Crystal  Space group  System  experiment  Functional  Result
Ba2N2F  No. 15  -2% biaxial strain in the (001) plane  -  PBEsol  lowest ω_opt(Γ) (< 0 if imaginary) 71.00 1/cm
ordered CdS0.6Se0.4  No. 160  -  -  r²SCAN  lowest ω_opt(Γ) (< 0 if imaginary) 26.34 1/cm; lattice thermal conductivity (κ_xx + κ_yy + κ_zz)/3 at 300 K 6.308 W/m-K; lattice thermal conductivity perpendicular to the c axis at 300 K 6.810 W/m-K; Tr(κ_L)/3 at 300 K with zero isotopic mass variance 6.477 W/m-K
AgTlGeF6  No. 149  -4.5% biaxial strain in the (0001) plane, other dimensions held  -  PBEsol  lowest ω_opt(Γ) (< 0 if imaginary) -64.68 1/cm; mean high-frequency relative permittivity 2.658; static refractive index n(0) averaged over directions 1.630; signed birefringence (n_ε − n_ω) -0.011
PbMgSe2  No. 160  -  -  r²SCAN+rVV10  lowest ω_opt(Γ) (< 0 if imaginary) 36.45 1/cm
HgZnSn2P4  No. 82  -  -  PBEsol  lowest ω_opt(Γ) (< 0 if imaginary) 52.74 1/cm
NaKTe  No. 216  -  -  PBEsol  lowest ω_opt(Γ) (< 0 if imaginary) 109.9 1/cm; mean high-frequency relative permittivity 3.978; static refractive index n(0) averaged over directions 1.994; signed birefringence (n_ε − n_ω) 0.000
InBSb2  P-4m2  +2% uniaxial strain along [100]  -  PET-OMat-S (machine-learned potential)  lowest ω_opt(Γ) (< 0 if imaginary) 34.40 1/cm
hafnium oxide (HfO2)  No. 29  +3.6% shear strain between [100] and [010]  unstrained HfO2 (phase not stated): electronic permittivity = 4 (from refractive index squared), refractive index = 2.122 (at 589 nm)  r²SCAN  lowest ω_opt(Γ) (< 0 if imaginary) 117.8 1/cm; mean high-frequency relative permittivity 4.701; static refractive index n(0) averaged over directions 2.168
InSn  No. 123  -  -  PBEsol  lowest ω_opt(Γ) (< 0 if imaginary) 34.10 1/cm
CdHg4SeTe4  No. 160  +4.5% biaxial strain in the (11-20) plane, other dimensions held  -  Stillinger-Weber (force field)  lowest ω_opt(Γ) (< 0 if imaginary) 23.19 1/cm
MgLa2ZrO6  R-3  -  -  B3LYP  lowest ω_opt(Γ) (< 0 if imaginary) -49.27 1/cm
V8Pd  No. 139  -  -  r²SCAN  lowest ω_opt(Γ) (< 0 if imaginary) 145.0 1/cm
MgRh5  R32  -2.4% biaxial strain in the (0001) plane  -  PBEsol  lowest ω_opt(Γ) (< 0 if imaginary) 127.6 1/cm
Ti3N2O3  Cmcm  -  -  PBEsol  lowest ω_opt(Γ) (< 0 if imaginary) 128.0 1/cm; lattice thermal conductivity (κ_xx + κ_yy + κ_zz)/3 at 300 K 9.503 W/m-K; Tr(κ_L)/3 at 300 K with zero isotopic mass variance 9.533 W/m-K
LaFe2Si2  No. 139  -  -  HSE06  lowest ω_opt(Γ) (< 0 if imaginary) 131.6 1/cm
ordered Ga0.2In0.8N  No. 119  -  -  PBEsol  lowest ω_opt(Γ) (< 0 if imaginary) 78.94 1/cm